Simulation summary

DFT (PBEsol) gives a (071) slab of Mn2Fe2AlB4 (space group Immm) a surface energy of 2.70 J/m².
DFT (r2SCAN) gives a (001) slab of BiNbReO6 (space group Pna2_1) (remark: may be polar) a surface energy of 1.08 J/m².